{"formula": "GaAlAsSb", "sg": "P3m1", "case": "(11-20) surface, 8.4 Å film", "xc": "DFT-PBEsol", "mean NN distance [Å]": 2.492, "distance between the top and bottom atomic planes of the slab [Å]": 7.234, "closest atom–atom distance [Å]": 2.423}
{"formula": "CaMgGe (110) surface", "sg": "No. 216", "case": "4.8 Å thick film", "xc": "DFT-PBE", "mean NN distance [Å]": 2.804, "distance between the top and bottom atomic planes of the slab [Å]": 2.906, "closest atom–atom distance [Å]": 2.713}
{"formula": "PdAg2 (001) surface", "sg": "No. 71", "case": "17.3 Å thick film", "xc": "DFT-PBE", "mean NN distance [Å]": 2.839, "distance between the top and bottom atomic planes of the slab [Å]": 15.74, "closest atom–atom distance [Å]": 2.815}
{"formula": "Ca2SbBr (11-20) surface", "sg": "No. 187", "case": "5.3 Å thick film", "xc": "DFT-PBEsol", "mean NN distance [Å]": 2.977, "distance between the top and bottom atomic planes of the slab [Å]": 3.342, "closest atom–atom distance [Å]": 2.957}
{"formula": "Ga2Ta3 (100) surface", "sg": "No. 127", "case": "3.4 Å thick film", "xc": "DFT-PBEsol", "mean NN distance [Å]": 2.686, "distance between the top and bottom atomic planes of the slab [Å]": 2.509, "closest atom–atom distance [Å]": 2.675}
{"formula": "beta-Y2Si2O7 (110) surface", "sg": "No. 12", "case": "5.4 Å thick film", "xc": "DFT-PBE", "mean NN distance [Å]": 1.743, "distance between the top and bottom atomic planes of the slab [Å]": 4.144, "closest atom–atom distance [Å]": 1.628}
{"formula": "TaNbC", "case": "(11-20) film, about 9 Å thick, with W for the outermost Ta", "xc": "DFT-PBEsol", "mean NN distance [Å]": 2.116, "thickness t measured between outermost atomic centres [Å]": 7.688, "minimum distance d_min from a substitution site to any atom in the rest of the slab [Å]": 2.040}
{"formula": "TiVC2 (10-10) surface", "sg": "No. 166", "case": "3.5 Å thick film", "xc": "DFT-PBE", "mean NN distance [Å]": 1.987, "distance between the top and bottom atomic planes of the slab [Å]": 2.270, "closest atom–atom distance [Å]": 1.941}
{"formula": "L12 Ag3Mg (111) surface", "case": "4.8 Å thick film", "xc": "DFT-PBE", "mean NN distance [Å]": 2.891, "distance between the top and bottom atomic planes of the slab [Å]": 2.401, "closest atom–atom distance [Å]": 2.891}
{"formula": "MoCrC2 (10-10) surface", "sg": "No. 164", "case": "4.9 Å thick film", "xc": "DFT-PBEsol", "remark": "doubtful", "mean NN distance [Å]": 1.988, "distance between the top and bottom atomic planes of the slab [Å]": 3.534, "closest atom–atom distance [Å]": 1.942}
{"formula": "NiAl6 (11-20) surface", "sg": "No. 166", "case": "4.2 Å thick film", "xc": "DFT-PBEsol", "mean NN distance [Å]": 2.638, "distance between the top and bottom atomic planes of the slab [Å]": 2.874, "closest atom–atom distance [Å]": 2.378}
{"formula": "PtInAl", "sg": "F-43m", "case": "(110) surface, 6.6 Å film", "xc": "DFT-PBE", "mean NN distance [Å]": 2.631, "distance between the top and bottom atomic planes of the slab [Å]": 4.941, "closest atom–atom distance [Å]": 2.521}
{"formula": "FeAs2", "case": "(100) slab, ca. 10 Å thick, outermost arsenic exchanged for antimony", "xc": "DFT-PBEsol", "mean NN distance [Å]": 2.343, "thickness t measured between outermost atomic centres [Å]": 10.44, "minimum distance d_min from a substitution site to any atom in the rest of the slab [Å]": 2.515}
{"formula": "ordered Ta0.5Nb0.5C (10-10) surface", "sg": "No. 164", "case": "16.2 Å thick film", "xc": "DFT-PBEsol", "mean NN distance [Å]": 2.213, "distance between the top and bottom atomic planes of the slab [Å]": 14.70, "closest atom–atom distance [Å]": 2.133}
{"formula": "tetragonal LaC2", "sg": "I4/mmm", "case": "(001) surface, 9.8 Å film", "xc": "DFT-PBEsol", "mean NN distance [Å]": 1.707, "distance between the top and bottom atomic planes of the slab [Å]": 7.776, "closest atom–atom distance [Å]": 1.287}
{"formula": "PbSe", "case": "(001) slab, ca. 9 Å thick, outermost lead exchanged for germanium", "xc": "DFT-PBEsol", "mean NN distance [Å]": 2.800, "thickness t measured between outermost atomic centres [Å]": 5.858, "minimum distance d_min from a substitution site to any atom in the rest of the slab [Å]": 2.671}
{"formula": "ZrB12 (001) surface", "sg": "No. 225", "case": "7.4 Å thick film", "xc": "DFT-PBEsol", "mean NN distance [Å]": 1.741, "distance between the top and bottom atomic planes of the slab [Å]": 6.076, "closest atom–atom distance [Å]": 1.645}
{"formula": "orthorhombic PdSi (001) surface", "case": "15.2 Å thick film", "xc": "DFT-PBEsol", "mean NN distance [Å]": 2.421, "distance between the top and bottom atomic planes of the slab [Å]": 14.06, "closest atom–atom distance [Å]": 2.398}
{"formula": "HfTiN2", "sg": "Pmmn", "case": "(001) surface, 6.2 Å film", "xc": "DFT-PBE", "mean NN distance [Å]": 2.117, "distance between the top and bottom atomic planes of the slab [Å]": 4.431, "closest atom–atom distance [Å]": 2.113}
{"formula": "Cu", "case": "(111) slab, ca. 8 Å thick, outermost copper exchanged for palladium", "xc": "DFT-PBEsol", "mean NN distance [Å]": 2.521, "thickness t measured between outermost atomic centres [Å]": 6.431, "minimum distance d_min from a substitution site to any atom in the rest of the slab [Å]": 2.627}
{"formula": "Al2O3", "case": "(100) slab, ca. 12 Å thick, outermost aluminum exchanged for gallium", "xc": "DFT-PBEsol", "mean NN distance [Å]": 1.798, "thickness t measured between outermost atomic centres [Å]": 9.780, "minimum distance d_min from a substitution site to any atom in the rest of the slab [Å]": 1.916}
{"formula": "orthorhombic CaCl2", "sg": "No. 58", "xc": "DFT-PBEsol", "mean NN distance [Å]": 2.719, "mean Cl–neighbor distance (3 nearest neighbors) [Å]": 2.721}
{"formula": "CdPdO2 (110) surface", "sg": "No. 53", "case": "5.3 Å thick film", "xc": "DFT-PBE", "mean NN distance [Å]": 2.035, "distance between the top and bottom atomic planes of the slab [Å]": 3.649, "closest atom–atom distance [Å]": 1.985}
{"formula": "ordered Ta0.5Nb0.5MoSe4", "case": "isolated sheet", "xc": "DFT-PBE", "mean NN distance [Å]": 2.566, "thickness t measured between outermost atomic centres [Å]": 3.361, "unit cell dimension a [Å]": 6.813, "b [Å]": 11.81, "mean Nb–neighbor distance (6 nearest neighbors) [Å]": 2.597, "mean Ta–neighbor distance (6 nearest neighbors) [Å]": 2.589}